Simulation summary

HISS predicts that ZrGe2 (P21/m) has a density of states within about 0.4 eV of the Fermi level of 0.234 states/eV per atom.
HSE06 predicts that a neutral In-on-Rh antisite in tetragonal In2Rh (I4/mcm, no. 140) (24-site supercell) has a density of states within about 0.4 eV of the Fermi level of 0.374 states/eV per atom.
LDA gives rhombohedral Hf2Te3 (R-3, no. 148) a density of states within about 0.4 eV of the Fermi level of 0.496 states/eV per atom.
r2SCAN gives monoclinic ordered Co2Si0.75Ge0.25 (Pm, no. 6) a density of states within about 0.4 eV of the Fermi level of 0.686 states/eV per atom, a spin polarisation near the Fermi level of -35.77 % and a largest spin moment on one atom of 1.150 μB.
HSE06 gives a neutral Cu vacancy in Ni2CuIn (I-4m2) (32-atom cell) a density of states within about 0.4 eV of the Fermi level of 0.404 states/eV per atom.
HSE06 predicts that tetragonal NbSiSb (P4/nmm, no. 129) has a density of states within about 0.4 eV of the Fermi level of 0.150 states/eV per atom.
rMS-RPBEl gives hexagonal MoWTa2Se8 (P-6m2, no. 187) a density of states within about 0.4 eV of the Fermi level of 0.362 states/eV per atom.
MGGAC gives a neutral Co-on-Hf antisite in HfCo5 (F-43m) (24-atom cell) a density of states within about 0.4 eV of the Fermi level of 0.883 states/eV per atom, a spin polarisation near the Fermi level of -57.71 %, a net spin moment of the cell of 35.03 μB and a largest spin moment on one atom of 2.050 μB.
rMS-RPBEl gives a Pb dopant on a Mg site in orthorhombic IrMg2Ca (Cmcm, no. 63) (substituted fraction x = 1/16) a density of states within about 0.4 eV of the Fermi level of 0.462 states/eV per atom.
LDA gives S substituting for Te (next to 3 La, 1 Sc and 2 Y) in La3Y2ScTe6 (P-1) (1 in 18) a density of states within about 0.4 eV of the Fermi level of 0.604 states/eV per atom.
PBEsol+U predicts that a B dopant on a Co site in delafossite CoPdO2 (R-3m, no. 166) (substituted fraction x = 1/7) has a density of states within about 0.4 eV of the Fermi level of 0.219 states/eV per atom.
HSE06 predicts that a W dopant on a Ti site in tetragonal Pt6TiMg (P4/mmm, no. 123) (substituted fraction x = 1/4) has a density of states within about 0.4 eV of the Fermi level of 0.429 states/eV per atom.
PBEsol gives rhombohedral Pd3Ge4 (R-3m, no. 166) a density of states within about 0.4 eV of the Fermi level of 0.376 states/eV per atom.
r²SCAN+SOC gives AlB2-type MoB2 a density of states within about 0.4 eV of the Fermi level of 0.475 states/eV per atom.
PBEsol gives a C dopant on a N site (next to 3 Nb and 3 Ta) in hexagonal Nb4TaHfN6 (P-6m2, no. 187) (substituted fraction x = 1/24) a density of states within about 0.4 eV of the Fermi level of 0.267 states/eV per atom.
r2SCAN predicts that a Zr dopant on a Cr site in cubic Laves phase Cr2Ti (substituted fraction x = 1/16) has a density of states within about 0.4 eV of the Fermi level of 0.727 states/eV per atom.